First-principles data

We ran hybrid DFT (HSE06) on BeCdGe2Bi4 (space group I-4) (on the lattice of BeCdSn2Bi4) and found that its calculated band gap is 0.00 eV.

We ran hybrid DFT (HSE06) on cubic CuZn3Te4 (space group P-43m) (+2% biaxial strain in the (110) plane) and found that its calculated band gap is 0.00 eV.